Calculated properties

crystal; case; functional; remark; result
amorphous Si3N4 with surface densities of 4.3 NH2 and 4.3 NH per nm²; "reaction N-H* + Ru(EtCp)2 → N-Ru(EtCp)* + EtCpH (Ru(EtCp)2 = bis(ethylcyclopentadienyl)ruthenium) at a full inhibitor layer of 1,2-ethanedithiol (bound by ethanedithiol + NH2* → C2H5S2* + NH3; 3.4 per nm²), 1.16 nm² surface unit cell"; r²SCAN+rVV10; "an unconfirmed saddle; one patch of a glass that a learned potential made; the reference layer relaxed to a lower form; the slab has a lower form"; "Bader net atomic charge of the reacting N at the saddle point -2.04 e; Bader net atomic charge of the reacting H at the saddle point 0.02 e; Bader net atomic charge of the reacting Ru at the saddle point 0.85 e; Bader net atomic charge of the reacting C at the saddle point -0.14 e"
clean copper (111) surface; "reaction [C2H2N3]* + Ru(tmm)(CO)3 → [C2H2N3]Ru(tmm)(CO)2* + CO (Ru(tmm)(CO)3 = tricarbonyl(trimethylenemethane)ruthenium) at a full inhibitor layer of 1,2,4-triazole (bound by triazole → C2H2N3* + ½ H2; 5.4 per nm²), less one molecule per cell,, 1.48 nm² surface unit cell"; r²SCAN+rVV10; "a spectator ligand has slipped on or left its metal; an unconfirmed saddle; its electronic state is in doubt"; "Bader net atomic charge of the reacting N at the saddle point -1.26 e; Bader net atomic charge of the reacting Ru at the saddle point 0.96 e; Bader net atomic charge of the reacting C at the saddle point 1.08 e"
bare (100) face of TiN; "reaction Mo(MeCp)(CO)2(NO) → O* + C8H7MoNO2* (Mo(MeCp)(CO)2(NO) = dicarbonyl(methylcyclopentadienyl)(nitrosyl)molybdenum) at a full inhibitor layer of aniline (bound by aniline → C6H6N* + ½ H2; 4.5 per nm²), less one molecule per cell,, 1.78 nm² surface unit cell"; r²SCAN+rVV10; -; "Bader net atomic charge of the reacting N at the saddle point -0.84 e; Bader net atomic charge of the reacting O at the saddle point -0.90 e"
clean tungsten (110) surface; "reaction [C6H5N]H* + AlMe2(OiPr) → [C6H5N]AlMe(OiPr)* + CH4 (AlMe2(OiPr) = isopropoxodimethylaluminium) at a full inhibitor layer of aniline (bound by aniline → C6H6N* + ½ H2; 2.7 per nm²), 1.48 nm² surface unit cell"; r²SCAN+rVV10; -; "Bader net atomic charge of the reacting N at the saddle point -1.48 e; Bader net atomic charge of the reacting H at the saddle point 0.31 e; Bader net atomic charge of the reacting Al at the saddle point 2.47 e; Bader net atomic charge of the reacting C at the saddle point -0.56 e"